Computed values

At the DFT-HSE06 level, In<sub>2</sub>Cd<sub>2</sub>Zn<sub>3</sub>S<sub>8</sub> [F222, #22] shows a distance from Zn to its farthest first-shell neighbor of 2.446 Å.
At the DFT-r2SCAN level, Ni<sub>2</sub>ZnCa<sub>2</sub> [Immm, #71] (under biaxial strain of +0.8% in the (100) plane) shows a distance from Zn to its farthest first-shell neighbor of 2.457 Å and a perpendicular strain ε<sub>⊥</sub> along the (100) normal of -0.714 %.